DFT results

Task: estimate the r²SCAN+rVV10 result for a surface O atom (bonded to 2 Hf, and to Si of the adsorbate; level with the adsorbate-free surface's top heavy atom) beside intact adsorbed SiH3(NiPr2) on clean m-HfO₂(1̄11) (adsorbed at an areal density of 0.76/nm²) (remark: at best metastable, as a reacted form is lower).
Answer: O-Hf bond length (min) 2.06 angstrom, maximum bond distance r_max(O–Hf) 2.13 angstrom and r(O_surf–Si_ads) 1.78 angstrom